Simulation summary

hybrid DFT (HSE06) run on zinc-blende InP (F-43m), interstitial Cu, charge +1 (remark: rough, as it relaxed to another structure than r2SCAN's; that move may be an artifact of one k-point) finished: on-site IFC of Cu (softest axis) = 1.1 eV/Å², on-site force constant of Cu along the intermediate principal axis = 1.1 eV/Å², on-site IFC of Cu (stiffest axis) = 1.2 eV/Å²